Simulation summary

TaVP2O10 (No. 8) | MS2 (remark: doubtful: it includes the strain energy of another functional's geometry) | E_f: -2.4 eV atom⁻¹
ordered Li3SbSe1.5S1.5 (No. 1) | PBE | E_f: -0.9 eV atom⁻¹
Na8TiSn3O12 (No. 5) | r2SCAN+D3(BJ) (remark: doubtful: it includes the strain energy of another functional's geometry) | E_f: -2.2 eV atom⁻¹
Sn2Ge4Te3Se3 (No. 8) | LDA (remark: doubtful: it includes the strain energy of another functional's geometry) | E_f: -0.2 eV atom⁻¹
ordered W0.25Mo0.75Se0.5Te1.5 (No. 6), isolated sheet, 1 layer | r²SCAN (remark: doubtful: it includes the strain energy of another functional's geometry) | E_f: -0.3 eV atom⁻¹
cadmium chloride (No. 166), isolated sheet, 1 layer | PET-OMAD-S+D3(BJ) (machine-learned potential) | E_f: -1.1 eV atom⁻¹
HfNi2GaAs (No. 107) | PBEsol (remark: doubtful: it includes the strain energy of another functional's geometry) | E_f: -0.5 eV atom⁻¹
GeSiC (No. 156) | PBE | E_f: 0.5 eV atom⁻¹
ordered PtSe0.25S1.75 (No. 156) | PBE+D3(BJ) (remark: doubtful: it relaxed to a cell whose proportions differ from the given one's by over 8%) | E_f: -0.5 eV atom⁻¹
Sc3InGa2N6 (C2/m) | PBE | E_f: -0.8 eV atom⁻¹
CdZnTe2 (I-42d) | PBEsol | E_f: -0.4 eV atom⁻¹
HgCd2S2Se (No. 156) | PBEsol | E_f: -0.5 eV atom⁻¹